Simulation summary

Task: estimate the HSE06 at r²SCAN's lattice result for the complex formed by an O self-interstitial and an O self-interstitial (O<sub>i</sub>–O<sub>i</sub>) in monoclinic ZrO<sub>2</sub> (P2<sub>1</sub>/c, no. 14) (q = -2, point group C1).
Answer: oxygen–oxygen bond distance in the defect centre 1.410 Å

Q: What does r²SCAN+rVV10 give for an O atom (in HO2; bonded to O, and to Ga of the surface; accepting an H bond from O) of the adsorbed product of the step OH* + H2O2 → OOH* + H2O on (010)-oriented β-Ga<sub>2</sub>O<sub>3</sub> with a hydroxylated surface (terminal OH: 5.8 × 10¹⁴ cm⁻², bridging OH: 5.8 × 10¹⁴ cm⁻²) (surface concentration Γ = 0.73 nm⁻²) (remark: the product may have lower forms)?
A: The oxygen–oxygen bond length is 1.46 Å, the O–Ga bond length to the surface is 1.88 Å, the accepted H-bond length (H···acceptor, O donor) is 1.97 Å and the vertical distance above the highest heavy atom of the adsorbate-free surface is -0.3 Å.